DFT results

Crystal & Symmetry & Case & experimental value & Functional & Remark & Average electron effective mass [mₑ] \\
\hline
HfLa$_2$MgO$_6$ & R$\bar{3}$, no. 148 & - & - & DFT-LDA & - & 2.02 \\
AlInS$_3$ & P6$_3$/mmc, no. 194 & - & - & DFT-LDA & - & 0.14 \\
As2 Br2 Mo1 W1 & P3m1 & +2% biaxial strain in the (0001) plane & - & r²SCAN+rVV10 & - & 0.59 \\
C$_{18}$H$_{10}$S$_4$ & P$\bar{1}$, no. 2 & at 6 gigapascals & - & rVV10 & - & 0.60 \\
La$_4$SeS$_3$O$_4$ & Cm, no. 8 & - & - & LAK & - & 0.61 \\
C$_5$H$_5$ClIN & P2$_1$/m, no. 11 & under uniaxial strain of -0.75% in the [001] direction & - & r²SCAN+D4 & doubtful & 2.83 \\
bismuth niobate (BiNbO$_4$) & Cmc2$_1$, no. 36 & under uniaxial strain of -2% in the [010] direction & - & DFT (PBEsol) & doubtful & 0.73 \\
Be$_2$CsI$_5$ & C2, no. 5 & - & - & HSE12+SOC & - & 0.42 \\
H8N2ClF & F-43m & - & - & HSE06 hybrid DFT & - & 0.45 \\
RhAgRb$_2$Cl$_6$ & Fm$\bar{3}$m, no. 225 & - & - & r2SCAN meta-GGA & - & 0.46 \\
SiCl3 & R-3 & +2.25% shear strain between [1-100] and [11-20] & - & r²SCAN+D3(BJ) & doubtful & 1.42 \\
cesium lead tribromide (CsPbBr$_3$) & P4/mbm, no. 127 & under uniaxial strain of -3% in the [001] direction & - & DFT-LDA & doubtful: the result may have an error that comes from the set-up or the analysis & 0.25 \\
C$_{22}$H$_{18}$B$_2$ & P2$_1$/c, no. 14 & at 8 gigapascals & - & r²SCAN+D4 & - & 1.25 \\
ordered MgSe$_{0.5}$S$_{0.5}$ & P$\bar{4}$m2, no. 115 & under uniaxial strain of -2% in the [100] direction & - & GLLB-SC & - & 0.29 \\
La2TiGeO7 & Cmc21 & +3% shear strain between [001] and [100] & - & r2SCAN meta-GGA & doubtful & 2.73 \\
wolframite-type indium vanadate & - & under biaxial strain of +2% in the (100) plane, other dimensions fixed & - & HLE17 & - & 2.28 \\
SiH$_3$F$_2$NOS & P$\bar{1}$, no. 2 & at 0.5 gigapascals & - & r²SCAN+D3(BJ) & - & 0.83 \\
Rb$_2$SiH$_6$ & Fm$\bar{3}$m, no. 225 & under biaxial strain of -3% in the (111) plane, other dimensions fixed & - & mTASK & - & 0.48 \\
C$_{14}$H$_{18}$Br$_2$N$_2$Pd & P$\bar{1}$, no. 2 & - & - & HSE06+D3(BJ) & doubtful & 5.40 \\
Au$_2$KP & I$\bar{4}$2d, no. 122 & ε$_{biax}$ = -1.5% in the (001) plane & - & MGGAC & doubtful & 0.18 \\
arsenic selenide (As$_2$Se$_3$) & C2/m, no. 12 & at 3 gigapascals & As2Se3 (phase not stated) at ambient pressure: electron mass 0.36 m_e & MS-B86bl & - & 0.14 \\
ZnHg$_3$Mg$_2$S$_6$ & P3m1, no. 156 & at 1 gigapascals & - & mBJ & - & 0.24 \\
RuMg$_2$H$_6$ & Fm$\bar{3}$m, no. 225 & - & - & DFT (PBEsol) & - & 0.69 \\
Cs$_2$N$_3$I & P4/mbm, no. 127 & - & - & DFT-LDA & doubtful & 0.68 \\
ordered W$_{0.5}$Mo$_{0.5}$O$_3$ & R3m, no. 160 & ε$_{biax}$ = -1.5% in the (0001) plane & - & HSE06 hybrid DFT & - & 0.77 \\
GaAlZn$_4$O$_7$ & P6$_3$/mmc, no. 194 & - & - & r2SCAN meta-GGA & - & 0.25 \\
PdNiCa$_2$O$_6$ & R3, no. 146 & - & - & r2SCAN meta-GGA & doubtful & 4.61 \\
C$_4$Cl$_3$CoO$_4$Si & R3, no. 146 & under uniaxial strain of -1.5% in the [11$\bar{2}$0] direction & - & r²SCAN+D3(BJ) & - & 6.56 \\
Mg$_4$CsSbAs$_2$ & P4/mmm, no. 123 & - & - & HSE06 hybrid DFT & doubtful & 0.22 \\
C$_7$H$_8$O$_2$Te & P$\bar{1}$, no. 2 & at 4 gigapascals & - & rVV10 & - & 1.49 \\
ordered GeSe$_{0.5}$Te$_{0.5}$ & Pmn2$_1$, no. 31 & under biaxial strain of +2.4% in the (010) plane, other dimensions fixed & - & GLLB-SC & doubtful & 0.27 \\
tin tetrafluoride (SnF$_4$) & C2/c, no. 15 & at 2 gigapascals & - & rVV10 & - & 0.46 \\